First-principles data

At the r2SCAN level, 2H-LiNbSe2 (P63/mmc, No. 194) shows a bulk modulus of 72 GPa. According to r2SCAN+rVV10, monoclinic MoTeO2F6 (Cm, No. 8) has a bulk modulus of 25 GPa. According to r2SCAN+U, orthorhombic MgVSiO4 (Pnma, No. 62) has a bulk modulus of 136 GPa. At the r2SCAN level, Ta3Tc (P4/nmm) shows a bulk modulus of 235 GPa. At the r2SCAN+rVV10 level, orthorhombic InGa2N3 (Cmc21, No. 36) shows a bulk modulus of 180 GPa. At the r2SCAN+U+rVV10 level, monoclinic Pb2Mn3Se3Br4 (C2/m, No. 12) shows a bulk modulus of 40 GPa. At the r2SCAN level, trigonal Lu5Zr2TiN8 (P-3m1, No. 164) shows a bulk modulus of 210 GPa. According to r2SCAN, GdAu3O6 (P63mc) has a bulk modulus of 73 GPa. According to r2SCAN, Ba3LaAlGeO8 (P21) has a bulk modulus of 80 GPa. According to r2SCAN, monoclinic MnHg2In4Sn2 (C2/m, No. 12) has a bulk modulus of 39 GPa. According to r2SCAN+rVV10, TbOs4B4 (P42/n) has a bulk modulus of 281 GPa. According to r2SCAN, hexagonal Ru2ZnB (P-6m2, No. 187) has a bulk modulus of 233 GPa. At the r2SCAN level, cubic RhIrP (F-43m, No. 216) shows a bulk modulus of 275 GPa. According to PBEsol, triclinic Sn4WO11 (P-1, No. 2) has a bulk modulus of 149 GPa. At the r2SCAN level, cubic Ta2VCo20B6 (Fm-3m, No. 225) shows a bulk modulus of 221 GPa. At the r2SCAN level, monoclinic ZnInGaAsPS (Cm, No. 8) shows a bulk modulus of 70 GPa. At the r2SCAN level, orthorhombic Y3BiSb2 (Immm, No. 71) shows a bulk modulus of 62 GPa. According to r2SCAN, orthorhombic ZnAlGeN3 (C222, No. 21) has a bulk modulus of 198 GPa. According to r2SCAN, hexagonal Ti2AlC2 (P-6m2, No. 187) has a bulk modulus of 184 GPa. According to r2SCAN, trigonal CrTiNbO6 (P3, No. 143) has a bulk modulus of 193 GPa. According to r2SCAN, SrCuP3 (P212121) has a bulk modulus of 67 GPa. At the r2SCAN level, α-VIr shows a bulk modulus of 278 GPa. According to r2SCAN+D4, rhombohedral Pt6SbAsTe2 (R3m, No. 160) has a bulk modulus of 79 GPa. According to r2SCAN, hexagonal Sc3B4O (P63/mmc, No. 194) has a bulk modulus of 194 GPa. At the r2SCAN+U level, triclinic CuOsF6 (P-1, No. 2) shows a bulk modulus of 34 GPa. According to r2SCAN, orthorhombic aluminum antimonate (Cmmm, No. 65) has a bulk modulus of 226 GPa. At the PBEsol level, hexagonal RuZn5 (P-62m, No. 189) shows a bulk modulus of 130 GPa. At the r2SCAN level, hexagonal ordered Sc0.5In0.5N (P-6m2, No. 187) shows a bulk modulus of 161 GPa. At the r2SCAN level, Ru3Pt3Ga10 (P-4n2) shows a bulk modulus of 158 GPa. At the r2SCAN level, tetragonal ordered Hf0.5Zr0.5Au2 (P4/mmm, No. 123) (no spin) shows a bulk modulus of 164 GPa. At the r2SCAN level, Co3PtGa5 (R3m) shows a bulk modulus of 152 GPa. According to r2SCAN+rVV10, monoclinic zirconium molybdate (C2/m, No. 12) has a bulk modulus of 31 GPa. As measured, ZrMo2O8 (C2/m) has a bulk modulus of 19.1 GPa (δ).